## Sc2RuFeO6 (R3)
PET-OMat-S (machine-learned potential) results
elastic stiffness constant C44: 57.23 GPa
Poisson's ratio (Hill): 0.355
longitudinal sound velocity v_l (polycrystalline): 7.098 km s⁻¹
polycrystalline transverse sound velocity: 3.361 km s⁻¹
Debye temperature from elastic wave velocities: 501.7 K